compound  case  theory  remark  Ga 2p XPS binding energy shift vs. the mean over Ga atoms in the defect-free film [eV]
low-density a-InGaZnO4 (ρ = 5.53 g/cm³)  Ga atom (with a share of the trapped electrons; neighbours O at 1.96, 1.97 and 1.97 Å; nearest metal Zn at 2.66 Å; 1.22 Å from the defect) at an O vacancy (charge 0; the missing O was bonded to 2 Ga and 2 Zn; nearest metals Ga at 1.2 Å, Zn at 1.8 Å, Zn at 1.9 Å, Ga at 2.6 Å and Ga at 2.9 Å)  HSE06 ΔSCF on r2SCAN geometries  not checked against measurements; a learned potential made the glass  0.25